Computed values

Crystal, Space group, System, Theory, Remark, Result
Ge2Sn2TeSSe2, Cm, -, HSE06, -, computed min. direct gap 0.966 eV
ordered HgS0.5Te0.5, Pmc2_1, -, PBEsol, -, atomic volume 29.8 A^3/atom
potassium titanium nitride (K2TiN2), P-3m1, -, r²SCAN, -, electronic density of states near the Fermi level (within about 0.2 eV) 0.456 states/eV per atom
calcium gallium oxide (Ca2Ga2O5), Ima2, uniaxially strained by +2.4% along [010], r²SCAN, -, computed band gap Eg 2.74 eV
PbRuO3, P21/m, -, HSE06, -, computed min. direct gap 1.362 eV; shear modulus (VRH average) 34.77 GPa; VRH-averaged elastic modulus E 89.97 GPa; polycrystalline Poisson's ratio ν (Hill average) 0.294; longitudinal wave velocity of the polycrystalline aggregate 3.679 km/s; transverse elastic wave velocity in the polycrystal 1.988 km/s
ordered Ta0.5Nb0.5W3, Amm2, -, PBEsol, doubtful: it relaxed to a cell whose proportions differ from the given one's by over 8%, E_form -0.08 eV atom⁻¹
Ge3Si2C, Cm, at a pressure of 6 GPa, r²SCAN, -, first-shell Ge bond distance (max.) 2.399 Å; dilatation ΔV/V -5.038 %
TlPbI3 (thallium lead triiodide), Cmcm, "(001)-plane biaxial strain: +3.6%, cell clamped out of plane", PBEsol, -, conduction-band effective mass 0.36 m_e